Calculated properties

With rev-vdW-DF2, we obtain for an ordered monolayer of the thiol C4H10S (R-SH → RS* + H*, R = butyl, H* on a surface anion) on pristine Cu2O(111) (remark: not checked against measurements; a non-stoichiometric surface may be more stable; a small difference, which magnifies errors; at one density or more, the molecules pull a cation off the surface, and may etch it; at one density or more, includes a rearrangement of the surface) an incremental reaction energy per added molecule (3.23 → 4.84 nm⁻², negative if exothermic) of -1.8 eV.
Calculations on an ordered monolayer of the phosphonic acid C6H2F5O3P (R-PO(OH)2 → RPO3H* + ½ H2, R = pentafluorophenyl) on bare Cu(111) substrate with r²SCAN+rVV10 on rev-vdW-DF2 geometries (remark: not checked against measurements; a small difference, which magnifies errors) yield an incremental reaction energy per added molecule (2.60 → 3.04 nm⁻², negative if exothermic) of -4.0 eV and an incremental reaction energy per added molecule (3.04 → 3.64 nm⁻², negative if exothermic) of -2.5 eV.
With BEEF-vdW on rev-vdW-DF2 geometries, we obtain for an ordered monolayer of the thiol C7H8S (R-SH → RS* + ½ H2, R = benzyl) on bare Ru(0001) substrate (remark: not checked against measurements; a small difference, which magnifies errors) an incremental reaction energy per added molecule (3.17 → 3.97 nm⁻², negative if exothermic) of -1.6 eV and an incremental reaction energy per added molecule (3.97 → 4.54 nm⁻², negative if exothermic) of -0.8 eV.
With optB88-vdW//r²SCAN+rVV10, we obtain for an inhibitor layer of ethanol (bound by EtOH → C2H5O* + ½ H2) on clean platinum (111) surface (in-plane cell area 1.67 nm²) (remark: r2SCAN+rVV10 missed its lab check on layers' densities and losses) a ΔE_rxn per added molecule, 0 → 0.6 nm⁻² of -0.56 eV, a ΔE_rxn per added molecule, 0.6 → 1.2 nm⁻² of -0.68 eV, a ΔE_rxn per added molecule, 1.2 → 1.8 nm⁻² of -0.77 eV, a ΔE_rxn per added molecule, 1.8 → 2.4 nm⁻² of -0.39 eV, a ΔE_rxn per added molecule, 2.4 → 3 nm⁻² of -0.56 eV and a ΔE_rxn per added molecule, 3 → 3.6 nm⁻² of -0.62 eV.
Calculations on an ordered monolayer of the thiol C11H24S (R-SH → RS* + H*, R = undecyl, H* on a surface anion) on clean alpha-Al2O3 (0001) with rev-vdW-DF2 (remark: not checked against measurements; a small difference, which magnifies errors) yield an incremental reaction energy per added molecule (2.56 → 3.41 nm⁻², negative if exothermic) of -2.0 eV and an incremental reaction energy per added molecule (3.41 → 5.11 nm⁻², negative if exothermic) of -2.2 eV.
Calculations on an inhibitor layer of trimethoxy(propyl)silane (bound by Si(nPr)(OMe)3 + H* → SiC5H13O2* + CH4O) on a-SiO2 slab with 4.1 surface OH per nm² (in-plane cell area 1.45 nm²) with r²SCAN+rVV10 (remark: this method missed its lab check on layers' densities and losses; one patch of a glass that a learned potential made; the slab has a lower form; this layer may not form) yield a ΔE_rxn per added molecule, 0 → 0.7 nm⁻² of -0.97 eV, a ΔE_rxn per added molecule, 0.7 → 1.4 nm⁻² of -0.77 eV, a ΔE_rxn per added molecule, 1.4 → 2.1 nm⁻² of -0.48 eV, a ΔE_rxn per added molecule, 2.1 → 2.8 nm⁻² of -0.50 eV and a ΔE_rxn per added molecule, 2.8 → 3.4 nm⁻² of 1.07 eV.
Calculations on an inhibitor layer of acetylacetone (enol) (bound by Hacac → C5H7O2* + ½ H2) on clean cobalt (0001) surface (in-plane cell area 1.47 nm²) with RPBE//r²SCAN+rVV10 (remark: r2SCAN+rVV10 missed its lab check on layers' densities and losses) yield a ΔE_rxn per added molecule, 0 → 0.7 nm⁻² of 0.70 eV, a ΔE_rxn per added molecule, 0.7 → 1.4 nm⁻² of 0.90 eV, a ΔE_rxn per added molecule, 1.4 → 2 nm⁻² of 0.73 eV, a ΔE_rxn per added molecule, 2 → 2.7 nm⁻² of 2.23 eV and a ΔE_rxn per added molecule, 2.7 → 3.4 nm⁻² of 2.93 eV.
With RPBE//r²SCAN+rVV10, we obtain for an inhibitor layer of hexanethiol (bound by HexSH → C6H13* + S* + ½ H2) on clean molybdenum (110) surface (in-plane cell area 1.54 nm²) (remark: r2SCAN+rVV10 missed its lab check on layers' densities and losses; the first product reacted further; this form may be reached only by further steps) a ΔE_rxn per added molecule, 0 → 0.7 nm⁻² of -2.79 eV, a ΔE_rxn per added molecule, 0.7 → 1.3 nm⁻² of -2.77 eV, a ΔE_rxn per added molecule, 1.3 → 2 nm⁻² of -2.38 eV, a ΔE_rxn per added molecule, 2 → 2.6 nm⁻² of -1.77 eV and a ΔE_rxn per added molecule, 2.6 → 3.3 nm⁻² of -1.90 eV.
Calculations on an inhibitor layer of HCOOH (bound by HCOOH + OH* → CHO2* + H2O) on a-HfO2 slab with 6.7 surface OH per nm² (in-plane cell area 1.19 nm²) with r²SCAN+rVV10 (remark: this method missed its lab check on layers' densities and losses; one patch of a glass that a learned potential made) yield a ΔE_rxn per added molecule, 5 → 5.9 nm⁻² of -0.06 eV and a ΔE_rxn per added molecule, 5.9 → 6.7 nm⁻² of 0.20 eV.
With r²SCAN+rVV10 on rev-vdW-DF2 geometries, we obtain for an ordered monolayer of the carboxylic acid C12H24O3 (R-COOH → RCOO* + H*, R = 11-hydroxyundecyl, H* on a surface anion) on bare monoclinic WO3(001) (remark: not checked against measurements; a small difference, which magnifies errors; at one density or more, protons moved, so the layer isn't quite the equation's product) an incremental reaction energy per added molecule (1.84 → 3.69 nm⁻², negative if exothermic) of -2.4 eV.
With r²SCAN+rVV10, we obtain for an inhibitor layer of 1-hexyne (bound by BuCCH → C6H9* + ½ H2) on bare W(110) (1.48 nm² cell) (remark: this method missed its lab check on layers' densities and losses; the full layer's count is a toss-up) a ΔE_rxn per added molecule, 4.7 → 5.4 nm⁻² of -2.77 eV and a ΔE_rxn per added molecule, 5.4 → 6.1 nm⁻² of -2.23 eV.
With r²SCAN+rVV10, we obtain for an inhibitor layer of butanethiol (bound by BuSH + OH* → C4H9S* + H2O) on disordered RuO2 layer on Ru(0001), with 3.8 OH per nm² (a model of ruthenium's native oxide) (in-plane cell area 1.57 nm²) (remark: this method missed its lab check on layers' densities and losses; its electronic state is in doubt; one patch of a glass that a learned potential made; sensitive to the site) a ΔE_rxn per added molecule, 1.9 → 2.5 nm⁻² of -0.92 eV, a ΔE_rxn per added molecule, 2.5 → 3.2 nm⁻² of -1.27 eV and a ΔE_rxn per added molecule, 3.2 → 3.8 nm⁻² of -0.87 eV.
With optB88-vdW//r²SCAN+rVV10, we obtain for an inhibitor layer of 3-hexyne (bound by hexyne + H* → C6H11*) on wurtzite-structure (B4) CoO(0001) with 5.7 bridging OH per nm², standing in for the native oxide of cobalt (in-plane cell area 1.40 nm²) (remark: r2SCAN+rVV10 missed its lab check on layers' densities and losses; this layer may not form; this method nearly closes the oxide's gap) a ΔE_rxn per added molecule, 0 → 0.7 nm⁻² of -2.04 eV, a ΔE_rxn per added molecule, 0.7 → 1.4 nm⁻² of -2.17 eV, a ΔE_rxn per added molecule, 1.4 → 2.1 nm⁻² of -2.06 eV, a ΔE_rxn per added molecule, 2.1 → 2.8 nm⁻² of -1.78 eV and a ΔE_rxn per added molecule, 2.8 → 3.6 nm⁻² of -1.14 eV.
With rev-vdW-DF2, we obtain for an ordered monolayer of the carboxylic acid C13H26O2 (R-COOH → RCOO* + ½ H2, R = dodecyl) on pristine TiN(100) (remark: not checked against measurements; a small difference, which magnifies errors) an incremental reaction energy per added molecule (3.20 → 3.74 nm⁻², negative if exothermic) of -3.7 eV and an incremental reaction energy per added molecule (3.74 → 4.48 nm⁻², negative if exothermic) of -3.4 eV.
With r²SCAN+rVV10, we obtain for an inhibitor layer of butanethiol (bound by BuSH + OH* → C4H9S* + H2O) on a-TiO2 slab with 4.1 surface OH per nm² (in-plane cell area 1.46 nm²) (remark: this method missed its lab check on layers' densities and losses; one patch of a glass that a learned potential made; the full layer is unfavourable at 200 °C and 100 Pa) a ΔE_rxn per added molecule, 2 → 2.7 nm⁻² of 0.18 eV and a ΔE_rxn per added molecule, 2.7 → 3.4 nm⁻² of 0.60 eV.
With rev-vdW-DF2//r²SCAN+rVV10, we obtain for an inhibitor layer of (dimethylamino)trimethylsilane (bound by SiMe3(NMe2) + H* → SiC3H9* + C2H7N) on hydroxylated (-111) surface of monoclinic ZrO2, with 4.5 bridging OH groups per nm² (in-plane cell area 1.33 nm²) (remark: r2SCAN+rVV10 missed its lab check on layers' densities and losses) a ΔE_rxn per added molecule, 0 → 0.8 nm⁻² of -0.87 eV, a ΔE_rxn per added molecule, 0.8 → 1.5 nm⁻² of -0.92 eV, a ΔE_rxn per added molecule, 1.5 → 2.3 nm⁻² of -0.99 eV, a ΔE_rxn per added molecule, 2.3 → 3 nm⁻² of -0.78 eV and a ΔE_rxn per added molecule, 3 → 3.8 nm⁻² of 1.00 eV.